Task: estimate the r2SCAN+U+rVV10 result for Pd3Mo2Cl12 in P2/m.
Answer: mass density 4.16 g/cm^3

Q: What does HSE06 give for BiFeO3 in Pcca?
A: The formation energy is -1.4 eV per atom.

Q: What does r2SCANh give for Li3CuO2 in P4_2/mcm, #132?
A: The magnetic moment is 0.0 μ_B/atom.

Q: What does r2SCAN+U give for LaCoAlCmO6 in Pm, #6?
A: The theoretical smallest direct gap is 1.81 eV.